First-principles data

1. InGeCrF$_{6}$ (P3, trigonal), -1.5% strain applied along the [11-20] axis: PBEsol+DMFT max. long-lived d moment (PM state) 2.957 μB, maximum short-time (τ = 0) d-shell moment 3.039 μB
2. Ti$_{3}$Zr (Cmcm, orthorhombic): PBEsol+DMFT max. long-lived d moment (PM state) 0.183 μB, maximum short-time (τ = 0) d-shell moment 1.678 μB, quasiparticle mass enhancement 1/Z 1.190
3. AlTi$_{4}$C$_{2}$S (P-6m2, hexagonal): PBEsol+DMFT max. long-lived d moment (PM state) 0.011 μB, maximum short-time (τ = 0) d-shell moment 1.558 μB, quasiparticle mass enhancement 1/Z 1.142
4. Au$_{3}$Ni (P4/mmm, tetragonal): PBEsol+DMFT max. long-lived d moment (PM state) 0.373 μB, maximum short-time (τ = 0) d-shell moment 1.002 μB, quasiparticle mass enhancement 1/Z 1.998